Computed values

Within DFT-r2SCAN, the 119Sn Mössbauer spectrum of NiPd2Sn6 (space group P21/c) is found to have an average isomer shift relative to CaSnO3 or SnO2 of 2.31 mm/s.